Calculated properties

Ir2LiNaSn2Ti2 (P-4m2, #115) by MACE-MPA-0 (machine-learned potential) => mixing energy relative to LiTiIrSn and NaTiIrSn in the F-43m structure 8.601 meV/atom